Simulation summary

Q: What does SevenNet-l3i5 (machine-learned potential) give for tetragonal magnesium copper zinc oxide Mg$_{2}$CuZnO$_{4}$ (space group P4mm)?
A: The E$_{form}$ is -1.77 eV/atom.

Task: estimate the PBE result for rutile-type zirconium(IV) oxide (remark: doubtful: it includes the strain energy of another functional's geometry).
Answer: ΔE (vs. P21/c phase) 42.44 meV per atom

Task: estimate the LDA result for trigonal In$_{3}$NAsSb (space group P3m1).
Answer: D(E) averaged from about 0.4 eV below to about 0.4 eV above E$_{F}$ 0.160 states/eV per atom

Q: What does MEAM (force field) give for MnFe3 (space group C2/m) (remark: doubtful)?
A: The G$_{VRH}$ is 41.44 GPa, the Young's modulus E in the Hill approximation is 114.6 GPa, the Poisson's ratio ν$_{H}$ in the Hill approximation is 0.383, the polycrystalline P-wave velocity is 5.306 km/s, the speed of sound (shear waves, polycrystal) is 2.313 km/s and the θ$_{D}$ from the mean sound velocity is 340.4 K.

Task: estimate the rVV10 result for monoclinic PdSeS (space group P2$_{1}$/c).
Answer: V/N 21.3 Å^3/atom

Task: estimate the PBE result for monoclinic SnCO$_{4}$ (space group C2).
Answer: V/N 17.5 Å^3/atom

Task: estimate the MACE-MPA-0 (machine-learned potential) result for Mg2Co3Ni3C2 (space group P-4m2).
Answer: single-crystal elastic constant C44 57.70 GPa

Q: What does SevenNet-0 (machine-learned potential) give for Hf4CN2 (space group Cmme) (+1.6% biaxial strain in the (001) plane)?
A: The V/N is 14.0 Å^3/atom.

Q: What does r2SCAN give for hexagonal hafnium manganese germanide HfMnGe (space group P-62m) ([0001] axis strained uniaxially by +1.5%)?
A: The D(E) averaged from about 0.2 eV below to about 0.2 eV above E$_{F}$ is 0.337 states/eV per atom, the spin polarisation of the electronic states near the Fermi level is 43.60 % and the largest local magnetic moment (spin contribution) is 3.090 μ_B.

Task: estimate the PBE+D3(BJ) result for hexagonal Si$_{2}$CGe (space group P6$_{3}$mc).
Answer: V/N 15.1 Å^3/atom

Task: estimate the PET-OMat-S (machine-learned potential) result for monoclinic Cu$_{3}$PS$_{2}$Se$_{2}$ (space group C2) ([100], [010] shear strain component = +2.25%) (remark: without LO-TO splitting).
Answer: maximum zone-center phonon frequency (no LO-TO splitting) 413 cm-1

Q: What does PET-OMat-S (machine-learned potential) give for Pt2Ni2GeSi3 (space group Pm) (+1.5% uniaxial strain along [010])?
A: The E$_{strain}$ is 0.645 meV per atom and the tension-positive uniaxial stress is 1.118 GPa.

Q: What does PBE+D3(BJ) give for TiSn2S3Se3 (space group P3m1) (-1.6% uniaxial strain along [1-100]) (remark: doubtful: the cells may differ in a second way, such as a distortion that only some of them made, so their differences needn't come from the stated change)?
A: The E$_{strain}$ is 1.820 meV per atom.

Task: estimate the PBEsol0 result for Cd3SSeTe (space group P3m1, #156) (+3% equibiaxial strain in (0001), other strain components zero).
Answer: computed lowest direct bandgap 1.159 eV

Q: What does SevenNet-0 (machine-learned potential) give for rhombohedral Hf$_{2}$CSi (space group R-3m) (under biaxial strain of -2% in the (0001) plane)?
A: The V/N is 15.5 Å^3/atom.

Q: What does PBE give for InGaScAlO6 (space group Cm) (+0.75% biaxial strain in the (001) plane)?
A: The unit-cell edge length a is 13.09 Å, the lattice parameter b is 3.224 Å, the unit-cell edge length c is 5.983 Å, the density ρ is 4.741 g cm⁻³, the average distance from each atom to its closest neighbor is 1.885 Å and the shortest bond length from Sc to its first coordination sphere is 2.048 Å.

Task: estimate the r2SCAN result for hexagonal cesium copper sulfide Cs$_{3}$CuS (space group P6$_{3}$/mmc).
Answer: density ρ 3.062 g cm⁻³, average distance from each atom to its closest neighbor 3.468 Å, unit-cell edge length a 8.494 Å, unit-cell edge length c 8.583 Å and mean distance between the copper site and the 6 closest atoms 4.247 Å

Q: What does PET-OMat-S (machine-learned potential) give for orthorhombic scandium barium copper oxide ScBa$_{2}$Cu$_{3}$O$_{7}$ (space group Pmmm) (under 8 GPa)?
A: The V/N is 12.4 Å^3/atom.

Task: estimate the LDA result for cubic TiCo$_{2}$Bi intermetallic (space group Fm-3m).
Answer: D(E) averaged from about 0.2 eV below to about 0.2 eV above E$_{F}$ 1.361 states/eV per atom, ⟨v$_{F}$⟩ 1.484 10⁵ m/s, spin polarisation of the electronic states near the Fermi level -39.50 % and largest local magnetic moment (spin contribution) 0.417 μ_B

Task: estimate the revTPSS result for monoclinic cadmium mercury telluride Cd$_{5}$HgTe$_{6}$ (space group C2/m) (remark: doubtful: it includes the strain energy of another functional's geometry).
Answer: E$_{form}$ -0.22 eV/atom

Q: What does r2SCAN give for rock-salt NaCl (space group Fm-3m)?
A: The melting temperature is 1041 K.
In experiments on NaCl (Fm-3m), the melting point is 800 °C (halite).

Q: What does PBE give for TaW2O8 (space group Amm2) (+1.6% uniaxial strain along [010])?
A: The D(E) averaged from about 0.4 eV below to about 0.4 eV above E$_{F}$ is 0.191 states/eV per atom.

Task: estimate the PBE result for tetragonal copper calcium oxide Cu$_{2}$CaO$_{2}$ (space group I4$_{1}$/amd).
Answer: E$_{form}$ -1.36 eV/atom

Q: What does vdW-DF give for monoclinic In$_{3}$Ga$_{3}$Sb$_{2}$As$_{4}$ (space group Pm)?
A: The V/N is 31.0 Å^3/atom.